DFT results

* bare h-La$_2$O$_3$(0001), C atom (bonded to O and 2 C) of intact adsorbed acetylacetone (enol), coverage 0.83 × 10¹⁴ cm⁻²: r2SCAN ΔSCF on r2SCAN+rVV10 geometries (remark: not checked against measurements; at best metastable, as a reacted form is lower; a little less sure, as it converged slowly) C 1s core-level shift relative to C bonded to O and 2 C in gas-phase Hacac (heavy-atom neighbors at 1.25, 1.43 and 1.50 Å) -1.98 eV, final-state (screening) part of the C 1s shift (relative to C bonded to O and 2 C in gaseous Hacac, 1.25, 1.43 and 1.50 Å from its heavy neighbours) -1.38 eV
* corundum (aluminum oxide), substitutional Na impurity at the Al site, charge +1, spin 3/2, about C3 symmetry, nucleus: Al with 6 O at 1.83 to 2.00 Å, 1.86 Å from the atom with the most spin, mean of 3 alike: DFT-HSE06 (remark: the ground state is unsure; the sign means little, as η is near 1) aluminum-27 nuclear quadrupole coupling eQV_zz/h -2.15 MHz, quadrupole asymmetry parameter 0.98
* a-HfO$_2$ with each replaced O exchanged for 2 F, 7.5 per nm², starting from the bare surface, recoil ejection of HfF from the surface, centre-of-mass kick of 15.19 eV on HfF along the outward normal, anchored by 1 Hf-O and 5 Hf-F bonds, Hf 2.21 Å under the highest atom, 1.19 nm² cell, 0 K, one trajectory, fragment defined as the kicked atoms plus attached ligands, excluding any that came off: r2SCAN molecular dynamics (remark: may be off, as the trajectory didn't conserve energy well; a learned potential made the glass) E$_{kin}$,n of the outgoing fragment at 14.75 fs 13.52 eV, E$_{kin}$,n of the outgoing fragment at 27.58 fs 10.97 eV, E$_{kin}$,n of the outgoing fragment at 46.87 fs 7.26 eV, E$_{kin}$,n of the outgoing fragment at 65.16 fs 5.50 eV, E$_{kin}$,n of the outgoing fragment at 87.57 fs 3.92 eV, E$_{kin}$,n of the outgoing fragment at 116.18 fs 3.15 eV
* substitution step from [RuO(OH)$_4$] + H$_3$PO$_4$ to [RuO$_2$(H$_2$PO$_4$)(OH)(H$_2$O)] + H$_2$O in water, ligand, in any protonation state: phosphate: LC-ωPBE-D3(BJ)/SMD//B3LYP-D4 with no outer waters (remark: not checked against measurements, and ωB97M-V/SMD's mean absolute error on binding constants is 9.3 log units; a closed shell was kept, though an open one is lower) decadic logarithm of K$_{eq}$ at 25 °C -1.9
* HfZrO4 in Pc, Si on Hf's site next to a vacancy of O, on the O site with 2 Hf + 1 Zr neighbours at a mean 2.11 Å, net spin 0 μB at charge 0 and 1 μB at charge -1, in a metastable form at charge -1: DD-r2SCAN (remark: it has rearranged away from the named sites; the host also self-traps holes; such values missed their lab check) emission bandwidth at 0 K for hole capture by a center of charge -1 0.51 eV
* Si(001)-(2×1)-Br surface, neutral Ga atom on Si's site, lateral cell area of 2.36 nm²: HSE06-D3(BJ)//r2SCAN+rVV10 (remark: r2SCAN+rVV10 missed its lab check; its electronic state is in doubt) E(layer 6) − E(layer 9) -0.02 eV, E$_{seg}$ (layer 9 → layer 1), with that site's Br released as ½ Br$_2$(g), negative if favorable 0.96 eV
* β-silicon nitride in No. 176, substitutional C impurity at the Si site, spin magnetic moments of 0 and 1 μB in charge states -2 and -3, respectively: DFT-HSE06 (remark: one charge is never the lowest (negative U)) ΔQ in the one-dimensional configuration coordinate diagram (-2/-3) 5.43 amu^½ Å, largest single-atom relaxation between charge states -2 and -3 0.91 Å
* bare AlN(10-10), ordered monolayer of the thiol C11H25NS (R-SH → RS* + H*, R = 11-aminoundecyl, H* on a surface anion), 3.24 molecules per nm², 1 per cell: BEEF-vdW on rev-vdW-DF2 geometries (remark: this kind of calculation missed its lab check; such changes were mostly too negative) change in work function after coating, taken as the vacuum-level step with band bending neglected -1.70 eV